Simulation summary

We ran optB86b-vdW on r2SCAN geometries on Y diffusion via vacancies in W2C [P-31m] (replacing tungsten, with a tungsten-site vacancy as its partner) (remark: not checked against measurements; activation energies built on it missed their lab check) and found that its diffusion barrier along [001] is 3.25 eV, its Em (3D), upper bound is 3.34 eV and its highest saddle-point energy for solute jumps, relative to the most stable solute–vacancy pair is 1.73 eV.